Computed values

rev-vdW-DF2 predicts that CHCHCCCHO* on Mo(321) has a minimum adsorbate–surface C–Mo distance of 2.13 Å, a minimum adsorbate–surface O–Mo distance of 2.12 Å, a length of the longest C-H bond within the adsorbed species of 1.12 Å, a r_max(C–C), adsorbate-internal bonds of 1.47 Å and a C–O bond length in the adsorbate of 1.37 Å.